{"compound": "VRuPtPd", "space_group": "Pmmm, no. 47", "method": "SCAN", "electronic density of states near the Fermi level (within about 0.2 eV) [states/eV per atom]": 0.899, "mean carrier speed at the Fermi energy [10⁵ m/s]": 3.218}
{"compound": "MgCaS₂", "space_group": "R3̄m, no. 166", "method": "PBEsol on HSE06 bands + spin-orbit coupling", "direction-averaged μe at 300 K [cm² V⁻¹ s⁻¹]": 76.59, "electron mobility perpendicular to the c axis at 300 K [cm² V⁻¹ s⁻¹]": 77.18, "c-axis electron mobility μn (300 K) [cm² V⁻¹ s⁻¹]": 75.39, "orientation-averaged mobility of holes at 300 K [cm² V⁻¹ s⁻¹]": 35.61, "basal-plane hole mobility at 300 K [cm² V⁻¹ s⁻¹]": 22.71, "μh (∥ c, 300 K) [cm² V⁻¹ s⁻¹]": 61.40}